r²SCAN+U+rVV10 run on mercury manganese iodide (Hg2MnI6) in P2/c finished: density = 5.59 g/cm³, energy above competing phases = 28 meV/atom
r2SCAN meta-GGA run on lithium beryllium aluminum sulfide (LiBe2AlS4) in Pmn21 finished: density = 2.22 g/cm³, energy above competing phases = 46 meV/atom, cohesive energy = 4.38 eV/atom
DFT (PBE) run on V2CN in R-3m finished: density = 5.97 g/cm³, energy above competing phases = 122 meV/atom, cohesive energy = 6.70 eV/atom, states at Fermi level = 0.54 per eV per atom
r²SCAN+rVV10 run on AuBr in P42/ncm finished: density = 8.45 g/cm³, energy above competing phases = 8 meV/atom, cohesive energy = 2.75 eV/atom; vs lab value: AuBr (phase not stated): density = 7.9 g/cm³, cohesive energy = 494 kJ/mol (heats of formation)
r2SCAN meta-GGA run on intermetallic LiNiZnGa in F-43m finished: density = 6.78 g/cm³, energy above competing phases = -3 meV/atom, cohesive energy = 2.97 eV/atom, states at Fermi level = 0.32 per eV per atom
r²SCAN+U run on LiSrNiF6 in Cc finished: density = 3.79 g/cm³, energy above competing phases = 15 meV/atom
DFT (PBE) run on scandium nickel antimonide (ScNiSb) in Pnma finished: density = 6.80 g/cm³, energy above competing phases = 144 meV/atom, cohesive energy = 4.61 eV/atom, states at Fermi level = 0.22 per eV per atom
r²SCAN+rVV10 run on zirconium copper silicide (ZrCu2Si2) in I4/mmm finished: density = 6.45 g/cm³, energy above competing phases = -23 meV/atom, states at Fermi level = 0.20 per eV per atom
r2SCAN meta-GGA run on Li2Mn2OSe2 in I4/mmm finished: density = 4.32 g/cm³, energy above competing phases = 39 meV/atom, cohesive energy = 3.89 eV/atom
r²SCAN+rVV10 run on AgAsSe in Pnma finished: density = 5.77 g/cm³, energy above competing phases = 46 meV/atom, cohesive energy = 3.04 eV/atom, states at Fermi level = 0.08 per eV per atom
r²SCAN+U run on zinc manganese oxide (ZnMn4O5) in R3m finished: density = 4.69 g/cm³, energy above competing phases = 14 meV/atom
r2SCAN meta-GGA run on BiRuF6 in R-3 finished: density = 5.83 g/cm³, energy above competing phases = 69 meV/atom, cohesive energy = 3.90 eV/atom
r²SCAN+U run on strontium manganese technetium oxide (SrMnTc2O6) in Pc finished: density = 6.15 g/cm³, energy above competing phases = 56 meV/atom
DFT (PBE) run on zinc zirconium fluoride (ZnZrF6) in R-3 finished: density = 3.38 g/cm³, energy above competing phases = -40 meV/atom, cohesive energy = 5.00 eV/atom
r²SCAN+D4 run on NH4PBr4 in C2/m finished: density = 2.90 g/cm³
r2SCAN meta-GGA run on intermetallic Zr4Mn5Ni3 in Amm2 finished: density = 7.32 g/cm³, energy above competing phases = 42 meV/atom, cohesive energy = 4.65 eV/atom, states at Fermi level = 0.76 per eV per atom